formula	case	functional	remark	result
(10-10) face of beta-Si$_{3}$N$_{4}$ carrying 4.5 NH$_{2}$ sites and 4.5 NH sites per nm²	band of the bend of NH bonded to Hf and Si (one mode per cell) at the reacting site after the step N-H* + HfCl4 → N-HfCl3* + HCl, cell area 1.3 nm²	DFT (PBEsol)	not checked against measurements; the product may have lower forms	out-of-plane IR intensity per cell 68 km/mol
bare Al(111)	band of the C-H stretch of CH3 bonded to N (mixed with the antisymmetric C-H stretch of CH3 bonded to N; the higher in wavenumber of 2 such; 2 modes per cell) at the reacting site after the step SiMe3(NMe2) → SiMe3* + NMe2*, 1.1 nm² cell	DFT (PBEsol)	not checked against measurements; the product may have lower forms	out-of-plane IR intensity per cell 14 km/mol
hydroxylated α-cristobalite SiO$_{2}$(101) (single silanols, 4.9 OH/nm²)	band of the Mo-C stretch of CH3 bonded to Mo (one mode per cell) at the reacting site after the step O-MoCl4* + AlMe3 → O-MoMeCl3* + AlMe2Cl (earlier: MoCl5 binds at O-H and loses Cl as HCl), cell area 1.6 nm²	DFT (PBEsol)	not checked against measurements; the product may have lower forms	out-of-plane IR intensity per cell 14 km/mol
H/Ge(001)-(2×1) (fully covered apart from the reacting sites)	band of the wag of H bonded to B and Ge (mixed with the rock of BH2 bonded to two Ge; twist of BH2 bonded to two Ge; one mode per cell) at the reacting site after the step B2H6(g) → BH3* + BH3(g) (at the two atoms of one dimer (bare Ge and bare Ge)), cell area 2.6 nm²	rev-vdW-DF2	not checked against measurements; the product may have lower forms	out-of-plane IR intensity per cell 0.0 km/mol
clean Mo(110)	band of the bend of CH bonded to two C and two Mo (mixed with the C-C stretch of CH bonded to two C and two Mo; the 3rd highest in wavenumber of 7 such; 2 modes per cell) at the reacting site before the step C5H5* → C5H4* + H* (earlier: Cp is adsorbed alone), cell area 1.1 nm²	r2SCAN+rVV10	not checked against measurements	out-of-plane IR intensity per cell 0.2 km/mol
bare Ru(0001)	band of the bend of CH bonded to two C and N (mixed with the rock of CH3 bonded to C; the lower in wavenumber of 2 such; 2 modes per cell) at the reacting site after the step SiH3(NiPr2) → SiH3* + NiPr2*, 1.0 nm² cell	DFT (PBEsol)	not checked against measurements; the product may have lower forms	out-of-plane IR intensity per cell 0.1 km/mol
a-InGaZnO$_{4}$ surface at a coverage of 6.9 OH/nm²	band of the bend of OH bonded to Ga and In (the higher in wavenumber of 2 such; one mode per cell) at the reacting site after the step O-AlCl2* + H2O → O-AlCl(OH)* + HCl (earlier: AlCl3 monomer binds at O-H and loses Cl as HCl), cell area 1.2 nm²	DFT (PBEsol)	not checked against measurements; one small patch, and a learned potential made the glass; the product may have lower forms	out-of-plane IR intensity per cell 4.5 km/mol
hydroxylated (-111) surface of monoclinic HfO$_{2}$ with 2.3 terminal OH/nm² and 2.3 bridging OH/nm²	band of the antisymmetric Hf-O stretch of O bonded to C and two Hf (mixed with the symmetric Hf-O stretch of OH bonded to two Hf; one mode per cell) at the reacting site after the step O-H* + Hf(OMe)4 → O-Hf(OMe)3* + MeOH, cell area 1.3 nm²	DFT (PBEsol)	not checked against measurements; the product may have lower forms; less sure, as it couples to atoms that were held	out-of-plane IR intensity per cell 11 km/mol
hydroxylated anatase TiO2(001), with 4.7 terminal OH per nm²	band of the O-H stretch of hydrogen-bonded OH bonded to Ti (the lower in wavenumber of 2 such; 2 modes per cell), 1.3 nm² cell	DFT (PBEsol)	not checked against measurements; the real surface's full reconstruction is left out	out-of-plane IR intensity per cell 33 km/mol
W(110) with O occupying threefold hollows at half-monolayer coverage, (2×1)	band of the umbrella of CH3 bonded to Si (3 modes per cell) at the reacting site after the step SiMe3(NMe2) → SiMe3* + NMe2*, cell area 1.1 nm²	r2SCAN+rVV10	not checked against measurements; the product may have lower forms	out-of-plane IR intensity per cell 13 km/mol
pristine Si(001)(2×1)	band of the twist of GeH2 bonded to two Ge (one mode per cell) at the reacting site after the step Ge2H6(g) → Ge2H5* + H* (at the two atoms of one dimer (bare Ge and bare Ge)), cell area 2.4 nm²	DFT (PBEsol)	not checked against measurements; the product may have lower forms	out-of-plane IR intensity per cell 0.8 km/mol
hydroxylated α-Al2O3(0001), with 15.3 bridging OH per nm²	band of the bend of OH bonded to two Al (mixed with the rock of CH3 bonded to Si; the lower in wavenumber of 2 such; 2 modes per cell) at the reacting site before the step O-H* + O-SiMe2(NMe2)* → (O)2SiMe2* + HNMe2 (earlier: SiMe2(NMe2)2 binds at O-H and loses NMe2 as HNMe2), 1.4 nm² cell	DFT (PBEsol)	not checked against measurements; rough, from few k-points	IR intensity per cell summed over both in-plane directions 70 km/mol
Si$_{0.5}$Ge$_{0.5}$(100) in which the dimer Si carries OH and the dimer Ge carries H, alternating sides along the row	band of the Ge-H stretch of GeH bonded to Ge and two Si (one mode per cell) at the reacting site after the step O-H* + Hf(NMe2)4 → O-Hf(NMe2)3* + HNMe2, cell area 1.2 nm²	DFT (PBEsol)	not checked against measurements; one random arrangement of the alloy; the product may have lower forms; rough, from few k-points	IR intensity per cell summed over both in-plane directions 110 km/mol
clean Cu(110)	band of the symmetric Cu-Cl stretch of Cl bonded to two Cu (one mode per cell) at the reacting site after the step MoO2Cl2 → MoO2Cl* + Cl*, cell area 1.1 nm²	DFT (PBEsol)	not checked against measurements; the product may have lower forms	out-of-plane IR intensity per cell 3.5 km/mol
AlN(10-10) with NH$_{2}$ and H coadsorbed one per site on all first-layer Al and N atoms respectively	band of the rock of NH2 bonded to Al (the lower in wavenumber of 2 such; 2 modes per cell) at the reacting site after the step N-H* + HfCl4 → N-HfCl3* + HCl, cell area 0.9 nm²	rev-vdW-DF2	not checked against measurements; the product may have lower forms; less sure, as it couples to atoms that were held	out-of-plane IR intensity per cell 0.5 km/mol
TiN(111), with a full layer of O in the places of the next N, and H on one O in three	band of the bend of OH bonded to three Ti (the lower in wavenumber of 2 such; 5 modes per cell), 0.9 nm² cell	rev-vdW-DF2	not checked against measurements; an idealized termination	out-of-plane IR intensity per cell 5.0 km/mol
H-terminated In$_{0.5}$Ga$_{0.5}$P(001) with 2×2 periodicity	band of the P-H stretch of PH bonded to Ga, In and P (one mode per cell) at the reacting site before the step Zn(CH3)2(g) + H* → ZnCH3* + CH4(g) (at a surface P atom; with one H on each dimer), cell area 1.3 nm²	r2SCAN+rVV10	not checked against measurements	out-of-plane IR intensity per cell 1.8 km/mol
clean Ir(111)	band of the symmetric C-H stretch of CH3 bonded to Al (one mode per cell) at the reacting site before the step Cl* + AlMe2* → AlMe2Cl (earlier: AlMe2Cl monomer dissociates at its bond to Cl), cell area 1.0 nm²	r2SCAN+rVV10	not checked against measurements	out-of-plane IR intensity per cell 3.6 km/mol